r²SCAN+rVV10 run on a free-standing (001) film of 6 cation layers cut from monoclinic (P21/c) Hf0.5Zr0.5O2, Hf and Zr in alternate planes, 2×1 cell, bare, doped with 2 Lu for Hf and 1 O vacancy per 53 Å² cell, dopants in the outermost cation layer at the face with the lower vacuum level before doping (remark: this method missed its lab check) finished: segregation energy of lutetium relative to the middle of the film, negative if favourable = -0.582 eV per Lu